First-principles data

α-cristobalite SiO2(101) with 4.9 single silanols per nm², reaction O-Hf(NEtMe)3* + O3 → O-Hf(NEtMe)2(NMeCHMe-OOOH)* (oxidant's insertion; following O-H* + Hf(NEtMe)4 → O-Hf(NEtMe)3* + HNEtMe; the grafted Hf is bonded to one O and one OH of the surface), 1.63 nm² cell by r²SCAN+rVV10 (remark: an electron probably moves on adsorption; its electronic state is in doubt; the surface has already gained unpaired spins) -> ΔE_ZPE of the intrinsic activation barrier (adsorbed state → TS) -0.14 eV, ΔZPE_ads before reaction 0.07 eV
step in which adsorbed CCHCHCHO and adsorbed O react to give adsorbed CCHCCHO and adsorbed OH on Mo(321) by optB88-vdW//rev-vdW-DF2 (remark: the same calculation in rev-vdW-DF2 missed its lab check) -> E_act vs. separately adsorbed reactants 1.75 eV
amorphous indium gallium oxide with an atomic In:Ga ratio of 3:1, O atom (bonded to 3 In and 1 Ga at 1.82 to 2.28 Å), defect-free, quenched sample 2 by LAK on r²SCAN geometries (remark: such values missed their lab check; a learned potential made the glass) -> ¹⁷O C_Q 2.56 MHz
Sc-substituted wurtzite GaN (8.33% cation-site substitution), (0001) film at -3% biaxial strain, one quasi-random Ga44Sc4N48 cell by r²SCAN+rVV10 -> crystal volume per cation-sublattice site 22.12 Å^3, ratio of the c to the a lattice parameter 1.699, mean wurtzite u value 0.3694, mean of the two in-plane normal stresses (positive in tension) -13.7 GPa
Br⁻ + SnClBr2⁺ ion-pair channel of gas-phase SnClBr3 under electron impact by r²SCAN-D4//ωB97X-D3(BJ) (remark: not checked against measurements) -> 0 K thermochemical limit for the reaction 8.06 eV
ZrO2 in the polar orthorhombic Pca2_1 structure with Y replacing 3.12% and Sc replacing 3.12% of the cations, charge-balanced by vacancies on 1.56% of the O sites, stress-free, one quasi-random Zr30YScO63 cell, uniform polarization reversal with oxygen crossing the cation planes, through Pbcm by r²SCAN+rVV10 -> transition-state cell volume normalized per cation site 33.35 Å^3, theoretical band gap Eg (at the transition state) 3.68 eV
Sb-substituted wurtzite AlN (25% cation-site substitution), stress-free, one quasi-random Al36Sb12N48 cell by LDA -> longitudinal wave velocity along the c axis at constant electric displacement 7.96 km s⁻¹
gaseous WF5(NHtBu), name: (tert-butylamido)pentafluorotungsten by ωB97M-V//ωB97X-D3(BJ) (remark: not checked against measurements; the ion is at best metastable) -> adiabatic ionization energy 9.34 eV
w-AlN with Zn at 18.8% of the metal sites and charge-balancing vacancies at 6.25% of the N sites, stress-free, one quasi-random Al39Zn9N45 cell, uniform polarization reversal through the layered hexagonal structure by PBEsol -> Ps = ΔP/2 along the c axis 116.1 μC cm⁻²
the reaction CH3N(CH)CH* → CH3NCH* + CH* on Al/Rh-terminated RhAl(110) by harmonic transition-state theory on rev-vdW-DF2 (remark: this method missed its lab check on barriers) -> log₁₀ of the forward rate constant kf (s⁻¹) at 200 °C 3.6, log₁₀ of the forward rate constant kf (s⁻¹) at 300 °C 5.3, log₁₀ of the forward rate constant kf (s⁻¹) at 400 °C 6.6, log10(k_rev/s⁻¹) at 300 °C, per site at unit coverages 2.9
amorphous gallium zinc oxide with an atomic Ga:Zn ratio of 1:5, O atom (bonded to 4 Zn; 2.91 Å from the defect) at an O vacancy holding one H (charge +1; as H on metal; the missing O was bonded to 4 Zn; nearest metals Zn at 1.8 Å, Zn at 1.9 Å, Zn at 1.9 Å, Zn at 2.7 Å and Ga at 3.8 Å) by r²SCAN (remark: not checked against measurements; a learned potential made the glass; without the cell's charged background, about 0.2 eV higher per unit of positive charge; with the core hole its sign may differ) -> O 1s binding energy shift in the initial-state approximation, relative to the O mean in the pristine film 0.32 eV, initial-state O 1s core-level shift (CLS) from the same atom's binding energy in the pristine structure 0.15 eV
TiO2(101) (anatase, clean surface), Cl atom (bonded to Ti of the surface) of reacted MoOCl4 (split into Cl3MoO (on O and Ti) and Cl (on Ti)), coverage 0.86 per nm² by r²SCAN ΔSCF on r²SCAN+rVV10 geometries (remark: its lab check passed, but had no case like this; other products may be lower) -> Cl 2p3/2 XPS binding energy referred to the vacuum level of the surface before adsorption and calibrated to a single measured peak 203.16 eV
nickel monosilicide (#62), brittle cleavage parallel to the (101) crystallographic plane, MnP-type structure, axes b < a < c, cut between atomic planes 0.71 Å apart, with Si outermost on both sides by PBEsol on rescaled r²SCAN geometries (remark: not checked against measurements) -> work of cleavage into two relaxed (1×1) surfaces 4.04 J/m², rigid decohesion energy (sum over both surfaces, no relaxation) 4.37 J/m², critical stress σc for rigid cleavage, estimated at the r²SCAN peak-stress opening 32.7 GPa
initially bare amorphous Al2O3 surface at an adsorbed HF coverage of 2.7 nm⁻², 1.11 nm² cell by r²SCAN+rVV10 (remark: a rebuilt layer, which a real surface needn't reach; one patch of a glass that a learned potential made) -> ⟨q_Bader⟩ before modification, surface O sites taking up 1 added H -1.68 e, mean Bader charge of surface O bonded to 1 added H, after modification -1.49 e, average initial length of the O–Al back bonds left unbroken by the modification, for surface O atoms that bond to 1 added H 1.703 angstrom, average backbond length to Al after the modification for surface O bound to 1 of the added H (intact backbonds only) 1.865 angstrom
one adsorbed Ir atom at a B-type step (triangular microfacet) of Ir(111) with an alternating Ir–Ta step edge by RPBE (remark: the added element's arrangement is assumed) -> E_step − E_terrace (adatom at the lower step edge) -1.067 eV
YAG (Y3Al5O12) (Ia-3d), Sn on Y's site by r²SCAN with HSE06 band edges (remark: such peaks were too low in GaN; this method missed its lab check on levels) -> PL band maximum ħω_max for radiative capture of a VBM hole in charge state -1 2.79 eV
interstitial C at the coincidence interface of B20 CoSi(001) with O-terminated α-quartz SiO2(0001), one solute atom per 1.54 nm², matched at 8:7 surface cells, rotated by 0°, SiO2 strained by 2.9% and 1.8% by RPBE (remark: the same calculation in r2SCAN missed its lab check; an idealized interface, with no sites tried inside the SiO2; the partner has distorted; the host has moments that may be an artifact; the interface was relaxed in a higher electronic state; the fracture surfaces are metastable; the conductor would break within itself first; the bare oxygen-rich face may have a lower form) -> Rice-Wang embrittlement energy per solute atom, signed negative for embrittlers and positive for cohesion enhancers, solute ending up on the CoSi fracture surface 0.23 eV
Te-doped GaN (P63mc, 2.78% of N sites substituted, 1.2×10²¹ cm⁻³), periodic array of neutral dopants, at the undoped r2SCAN lattice, no spin-orbit coupling by TASK on r²SCAN geometries (remark: not checked against measurements) -> CBM shift upon doping, with host-core alignment -0.093 eV, Bloch spectral weight of the CB edge 92 %, CBM weight on Te 0.6 %
the aqueous cleavage of the Ti-N bond of Ti(NH2)3-NHTi(NH2)3 (a cluster model of a nitrogen-rich nitride of Ti) by F⁻, 3 further explicit waters, etchant at 1 mol/L, a path on which the metal first binds the new group by PBE0-D3(BJ)/SMD//B3LYP-D4 (remark: this method missed its lab check; rough, as its top isn't a saddle; the metal has fewer neighbors than in many solids, so may react far more easily than its film; the metal may hold too few waters; ωB97M-V's barriers on metals are below measured ones; forms with a further bridge, which can be much lower, were left out) -> ΔG‡(25 °C, largest rise from reactants or any earlier minimum) 31.9 kJ mol⁻¹, base-10 logarithm of the per-bond Eyring rate in s⁻¹ at 25 °C and an etchant concentration of 1 mol L⁻¹ 7.2
iridium monosilicide (#62), unsupported 0.63-nm-thick nanosheet with (001) faces, made, 8 atomic layers, both faces Si-terminated and cut 0.89 Å above the next Ir layer by PBEsol on rescaled r²SCAN geometries (remark: this method missed its lab check on elements' work functions) -> workfunction ϕ 4.96 eV
reaction iPr-amd* → CH3CH(CH2)NC(CH3)NCH(CH3)CH3* + H* on Al-terminated θ-CuAl2(001), iPr-amd: N,N'-diisopropylacetamidinate by r²SCAN+rVV10//rev-vdW-DF2 (remark: the same calculation in rev-vdW-DF2 missed its lab check) -> Ea from the adsorbed reactant 1.40 eV
Hf on In's site with added H near the interface of amorphous HfO2 on amorphous In3GaZn2O8, 3.1 Å into the amorphous In3GaZn2O8 from interface 1 by HISS (remark: one site in one model; shallow levels aren't counted) -> charge state stable throughout the band gap of amorphous In3GaZn2O8 2 e
MoCl5 adsorbate on a bare m-ZrO2(-111) slab, coverage 0.75 per nm², reacted: split into MoCl4 (on O and Zr) and Cl (on Zr), 1 Mo-Cl bond opened by RPBE-D3//r²SCAN+rVV10 (remark: not checked against measurements; other products may be lower) -> adsorption energy of the reacted state relative to the gas-phase molecule (negative if exothermic) -3.13 eV
non-crystalline InGaZnO4, O atom (neighbours Zn at 1.95 Å (which has 6 O), Ga at 1.95 Å (6 O), Zn at 2.00 Å (5 O), In at 2.17 Å (7 O)), defect-free, quenched sample 7 by HSE06 ΔSCF on r²SCAN geometries (remark: not checked against measurements; a learned potential made the glass) -> O 1s core-level shift (CLS) from the mean O binding energy in the pristine film -0.84 eV